Calculated properties

1. NaORb5STe (space group P4mm): TM ΔE_f -1.00 eV atom⁻¹